Computed values

Calculations on monoclinic iridium antimonide IrSb<sub>2</sub> (space group P2<sub>1</sub>/c) with r²SCAN shifted to the HSE06 gap yield a refractive index at long wavelengths of 4.41, an electronic permittivity of 19.4, a refractive index at 589 nm of 4.80, a birefringence at long wavelengths of 0.208, a birefringence at 589 nm of 0.268 and an onset of direct absorption at 1 per μm of 1.29 eV. Calculations on monoclinic strontium indium tantalum oxide Sr<sub>2</sub>InTaO<sub>6</sub> (space group P2<sub>1</sub>/c) with r²SCAN shifted to the HSE06 gap yield a refractive index at long wavelengths of 1.97, an electronic permittivity of 3.88, a refractive index at 589 nm of 2.01, a birefringence at long wavelengths of 0.008, a birefringence at 589 nm of 0.009 and a Abbe number of 39.